First-principles data

Task: estimate the DD-r2SCAN result for an O vacancy (VO) in cubic Y2O3 (global-minimum configuration found for each charge state) (remark: not checked against measurements).
Answer: (+2/+1) double donor level above the valence band 3.65 eV, rate of change with pressure of E_T − E_V for the (+2/+1) level -14 meV/GPa and d[E_C − ε(+2/+1)]/dP 43 meV/GPa

Task: estimate the HSE result for a Pd substitutional on Si (PdSi) in zinc-blende SiGe (alloy with ordered site occupancies, energetically preferred defect structure taken separately for each charge) (remark: the same atoms are lower as another defect; the spin is unsure; not checked against measurements).
Answer: (0/-1) acceptor level above the valence band 0.74 eV, rate of change with pressure of E_T − E_V for the (0/-1) level 3 meV/GPa and d[E_C − ε(0/-1)]/dP -20 meV/GPa

Task: estimate the HSE result for a F substitutional on S (FS) in rhombohedral MoS2 (Wyckoff 3a site, 3-fold coordinated by Mo, mean neighbour distance 2.40 Å) (remark: a charge may not be stable; this method missed its lab check).
Answer: (0/-1) acceptor level above the valence band 1.25 eV and (0/-1) acceptor level below the conduction band 0.09 eV

Q: What does r²SCAN give for Nb on Si's site in alpha-quartz SiO2 in P3221 (net spin 2 μB at charge -1 and 1 μB at charge -2) (remark: this method missed its lab check)?
A: The (-1/-2) double acceptor level above the valence band is 6.29 eV and the (-1/-2) double acceptor level below the conduction band is 0.31 eV.

Q: What does r2SCAN with HSE06 band edges give for interstitial Ti in monoclinic HfO2 in P21/c (remark: a lower state may be missing; less sure for a partly filled d or f shell; an unsure finite-size correction; the host's gap may be too narrow)?
A: The (+4/+3) transition level above the valence band is 2.29 eV, the (+4/+3) transition level below the conduction band is 3.40 eV, the (+3/+2) triple donor level above the valence band is 3.12 eV and the (+3/+2) triple donor level below the conduction band is 2.57 eV.

Q: What does G₀W₀@r2SCAN + r2SCAN relaxation energies give for the C interstitial (C_i) in cubic CeO2 (remark: r2SCAN misplaces the host's 4f levels; a lower state may be missing; the host's gap may be too narrow; the carriers probably lie mostly on the host's atoms; a doubtful quasiparticle; not converged with the cell's size; not checked against measurements)?
A: The (+4/+3) transition level above the valence band is 2.66 eV.

Q: What does HSE06 + a hydrogenic model with r2SCAN's band mass give for a Bi substitutional on Si (BiSi) in 3C-SiC (remark: spin-orbit coupling matters here, and is left out; this method missed its lab check)?
A: The (+1/0) donor level above the valence band is 2.19 eV and the (+1/0) donor level below the conduction band is 0.04 eV.

Task: estimate the r2SCAN+rVV10 with spin–orbit coupling result for interstitial copper within the layer of free-standing single-layer 2H-MoTe2 (remark: such values missed their lab check).
Answer: (+1/0) donor level above the valence band 0.30 eV, (+1/0) donor level below the conduction band 0.74 eV, absolute (+1/0) transition level (vacuum level = 0) -4.65 eV, (0/-1) acceptor level above the valence band 0.88 eV, (0/-1) acceptor level below the conduction band 0.16 eV and absolute (0/-1) transition level (vacuum level = 0) -4.06 eV

Q: What does DD-RSH-CAM give for a Br substitutional on O (BrO) in orthorhombic HfZrO4 in Cmmm, No. 65 (4g site, 1 × Hf + 2 × Zr at avg. 2.10 Å) (remark: a lower state may be missing; a charge may not be stable; this method missed its lab check)?
A: The (+1/0) donor level above the valence band is 5.78 eV, the (+1/0) donor level below the conduction band is 0.67 eV, the (0/-1) acceptor level above the valence band is 5.84 eV and the (0/-1) acceptor level below the conduction band is 0.61 eV.

Q: What does G₀W₀@r2SCAN + r2SCAN relaxation energies give for the Au interstitial (Au_i) in B-Ta2O5 (remark: a lower state may be missing; spin-orbit coupling matters here, and is left out; less sure for a partly filled d or f shell; an unsure finite-size correction; the host's gap is unsure; not converged with the cell's size; not checked against measurements)?
A: The (+5/+3) transition level above the valence band is 1.00 eV.

Q: What does r2SCAN with HSE06 band edges give for Sn on Si's site in α-Si3N4 in P31c (on the 6c site with 4 N neighbours at a mean 1.74 Å) (remark: the host's gap may be too narrow)?
A: The (0/-2) transition level above the valence band is 4.50 eV and the (0/-2) transition level below the conduction band is 1.64 eV.

Q: What does HSE06 + a hydrogenic model with r2SCAN's band mass give for interstitial Al in 2H-MoSe2 in P63/mmc (remark: a lower state may be missing; this method missed its lab check)?
A: The (+1/0) donor level above the valence band is 1.36 eV and the (+1/0) donor level below the conduction band is 0.05 eV.

Q: What does G₀W₀@r2SCAN + r2SCAN relaxation energies give for Ti on B's site in Al7BN8 in Cm (an ordered alloy) (remark: less sure for a partly filled d or f shell; the host's gap may be too narrow; not converged with the cell's size; not checked against measurements)?
A: The (+1/0) donor level above the valence band is 3.59 eV.

Task: estimate the HSE result for the Al interstitial (Al_i) in wurtzite CdS in P63mc, No. 186 (remark: a lower state may be missing; the guest may have taken a host atom's site; a charge may not be stable; this method missed its lab check).
Answer: (+3/+2) triple donor level above the valence band 1.58 eV, (+3/+2) triple donor level below the conduction band 0.64 eV, (+2/+1) double donor level above the valence band 1.79 eV and (+2/+1) double donor level below the conduction band 0.44 eV

Q: What does PBEsol on r2SCAN geometries give for Cd interstitial in a-Al2O3 (mean over the most stable site of each cell) (remark: not checked against measurements; a learned potential made the glass)?
A: The (+2/0) transition level above the valence band is 2.19 eV.

Task: estimate the HSE06 + a hydrogenic model with r2SCAN's band mass result for interstitial Cu in In3AlAs4 in P-43m (an ordered alloy) (remark: a lower state may be missing; spin-orbit coupling matters here, and is left out; less sure for a partly filled d or f shell; this method missed its lab check).
Answer: (+1/0) donor level above the valence band 1.04 eV and (+1/0) donor level below the conduction band 0.00 eV

Q: What does DD-RSH-CAM give for a C substitutional on Al (CAl) in rhombohedral perovskite LaAlO3 (remark: r2SCAN misplaces the host's 4f levels; a charge may not be stable; the host's gap may be too wide; this method missed its lab check)?
A: The (+1/0) donor level above the valence band is 5.08 eV, the (+1/0) donor level below the conduction band is 1.31 eV, the (0/-1) acceptor level above the valence band is 5.12 eV and the (0/-1) acceptor level below the conduction band is 1.27 eV.

Task: estimate the dielectric-dependent range-separated hybrid r2SCAN result for free-standing GaS monolayer with Cl at the S site (remark: such values missed their lab check).
Answer: (+1/0) donor level above the valence band 2.67 eV, (+1/0) donor level below the conduction band 1.63 eV, absolute (+1/0) transition level (vacuum level = 0) -4.67 eV, (0/-1) acceptor level above the valence band 3.00 eV, (0/-1) acceptor level below the conduction band 1.30 eV and absolute (0/-1) transition level (vacuum level = 0) -4.34 eV

Q: What does HSE give for the Mg–O complex (MgAl–ON) in w-AlN (global-minimum configuration found for each charge state) (remark: not checked against measurements)?
A: The (+1/0) donor level above the valence band is 0.11 eV, the rate of change with pressure of E_T − E_V for the (+1/0) level is -5 meV/GPa and the d[E_C − ε(+1/0)]/dP is 48 meV/GPa.

Task: estimate the r2SCAN with HSE06 band edges result for a W substitutional on Li (WLi) in ferroelectric LiTaO3 (remark: spin-orbit coupling matters here, and is left out; less sure for a partly filled d or f shell; the host's gap is unsure).
Answer: (+2/+1) double donor level above the valence band 4.17 eV, (+2/+1) double donor level below the conduction band 1.26 eV, (+1/-1) transition level above the valence band 4.37 eV and (+1/-1) transition level below the conduction band 1.07 eV

Task: estimate the G₀W₀@r2SCAN + r2SCAN relaxation energies result for a Ru substitutional on Zr (RuZr) in monoclinic ZrO2 in P21/c, No. 14 (remark: less sure for a partly filled d or f shell; the host's gap may be too narrow; not converged with the cell's size; not checked against measurements).
Answer: (-1/-2) double acceptor level above the valence band 4.18 eV

Task: estimate the HSE result for a Mn substitutional on Ti (MnTi) in anatase TiO2 (remark: less sure for a partly filled d or f shell; the host's gap is unsure; this method missed its lab check).
Answer: (+1/0) donor level above the valence band 0.73 eV, (+1/0) donor level below the conduction band 2.95 eV, (0/-1) acceptor level above the valence band 2.28 eV and (0/-1) acceptor level below the conduction band 1.40 eV

Q: What does r2SCAN+rVV10 with HSE06 band edges give for a Rh substitutional on In (RhIn) in zinc-blende InAs (remark: spin-orbit coupling matters here, and is left out; less sure for a partly filled d or f shell; a lower state may be missing; this method missed its lab check)?
A: The (+1/0) donor level above the valence band is 0.39 eV and the (+1/0) donor level below the conduction band is 0.04 eV.

Task: estimate the r2SCAN with HSE06 band edges result for interstitial Cr in B4C in Cm (remark: a lower state may be missing; less sure for a partly filled d or f shell; a charge may not be stable; an unsure finite-size correction; the host's gap may be too narrow).
Answer: (+3/+2) triple donor level above the valence band 0.24 eV and (+3/+2) triple donor level below the conduction band 3.56 eV